Computed values

monoclinic In2BaP2 (No. 12)
functional: GGA-PBEsol
shear modulus (Hill average): 33.18 GPa
Young's modulus (Hill average): 82.46 GPa
Poisson's ratio (Hill average): 0.243
longitudinal speed of sound in a polycrystal: 4.322 km/s
transverse speed of sound in a polycrystal: 2.520 km/s
elastic Debye temperature: 276.5 K

orthorhombic Ga2BAs2Sb (No. 44)
functional: HSE
shear modulus (Hill average): 58.10 GPa
Young's modulus (Hill average): 140.8 GPa
Poisson's ratio (Hill average): 0.212
longitudinal speed of sound in a polycrystal: 5.359 km/s
transverse speed of sound in a polycrystal: 3.240 km/s
elastic Debye temperature: 385.9 K

In2Ga3P4As (Imm2)
functional: MACE-MPA-0 (machine-learned potential)
shear modulus (Hill average): 35.66 GPa
Young's modulus (Hill average): 91.81 GPa
Poisson's ratio (Hill average): 0.287
Vickers hardness (empirical estimate): 5.384 GPa
longitudinal speed of sound in a polycrystal: 5.172 km/s
transverse speed of sound in a polycrystal: 2.825 km/s

ScPb2BiO6 (P21/c)
functional: MACE-MPA-0 (machine-learned potential)
shear modulus (Hill average): 54.40 GPa
Young's modulus (Hill average): 141.8 GPa
Poisson's ratio (Hill average): 0.303
longitudinal speed of sound in a polycrystal: 4.711 km/s
transverse speed of sound in a polycrystal: 2.503 km/s
elastic Debye temperature: 340.6 K

open-framework elemental silicon (Si24) (No. 63)
functional: GGA-PBEsol
shear modulus (Hill average): 46.48 GPa
Young's modulus (Hill average): 117.2 GPa
Poisson's ratio (Hill average): 0.261
Vickers hardness (empirical estimate): 7.019 GPa
longitudinal speed of sound in a polycrystal: 8.147 km/s
transverse speed of sound in a polycrystal: 4.636 km/s
experimental value: Si (Fd-3m): shear modulus = 66.7 GPa (298 K, Voigt-Reuss-Hill average), transverse speed of sound = 5.34 km/s; Si (cubic, Fd-3m): Knoop hardness = 1150 kgf/mm² (298 K), longitudinal speed of sound = 9 km/s; Si (phase not stated): Young's modulus = 164 GPa (polycrystal, indentation modulus, as-grown fluidized-bed granules, nanoindentation), Poisson's ratio = 0.22 (single crystal, listed for {111} silicon)

orthorhombic Al3Pt3Zr2Hf (No. 38)
functional: PET-MAD-S 1.6 (machine-learned potential)
remark: doubtful: it relaxed to a cell whose proportions differ from the given one's by over 8%
shear modulus (Hill average): 53.14 GPa
Young's modulus (Hill average): 143.2 GPa
highest zone-centre vibration of the computed cell: 317.9 cm⁻¹
energy of mixing from HfPtAl and ZrPtAl in the P-62m structure: -1.022 meV/atom
Poisson's ratio (Hill average): 0.347
longitudinal speed of sound in a polycrystal: 4.598 km/s

PtPd3Ni4 (I4/mmm)
functional: PET-OMat-S (machine-learned potential)
shear modulus (Hill average): 70.58 GPa
Young's modulus (Hill average): 187.8 GPa
elastic constant C11: 253.5 GPa
elastic constant C12: 145.6 GPa
elastic constant C13: 160.1 GPa
elastic constant C33: 225.1 GPa

Pd2Au8Ag (C2/m)
functional: PET-MAD-S 1.6 (machine-learned potential)
shear modulus (Hill average): 26.82 GPa
Young's modulus (Hill average): 74.88 GPa
Poisson's ratio (Hill average): 0.396
longitudinal speed of sound in a polycrystal: 3.064 km/s
transverse speed of sound in a polycrystal: 1.271 km/s
elastic Debye temperature: 165.7 K

CaAs2 (P21/m)
functional: r²SCAN
shear modulus (Hill average): 32.47 GPa
Young's modulus (Hill average): 80.29 GPa
Poisson's ratio (Hill average): 0.236
longitudinal speed of sound in a polycrystal: 4.545 km/s
transverse speed of sound in a polycrystal: 2.671 km/s
elastic Debye temperature: 309.5 K

tetragonal RuW4V5 (No. 123)
functional: SevenNet-0 (machine-learned potential)
shear modulus (Hill average): 28.13 GPa
Young's modulus (Hill average): 81.12 GPa
elastic constant C11: 299.4 GPa
elastic constant C12: 197.4 GPa
elastic constant C13: 196.7 GPa
elastic constant C33: 322.3 GPa

monoclinic Ga4InNAs4 (No. 8)
functional: GGA-PBEsol
shear modulus (Hill average): 40.66 GPa
Young's modulus (Hill average): 103.2 GPa
Poisson's ratio (Hill average): 0.269
Vickers hardness (empirical estimate): 6.140 GPa
longitudinal speed of sound in a polycrystal: 4.770 km/s
transverse speed of sound in a polycrystal: 2.683 km/s

LaLu3Co2Sn5 (Cm)
functional: PET-OMat-S (machine-learned potential)
shear modulus (Hill average): 38.90 GPa
Young's modulus (Hill average): 98.98 GPa
highest zone-centre vibration of the computed cell: 245.6 cm⁻¹
energy of mixing from Lu4Co2Sn5 and La4Co2Sn5 in the C2/m structure: -1.113 meV/atom
Poisson's ratio (Hill average): 0.272
longitudinal speed of sound in a polycrystal: 3.748 km/s